Simulation summary

## Ru3Sr2O10 (100) in C2/m
r²SCAN+rVV10 results
ionization potential (IP): 4.31 eV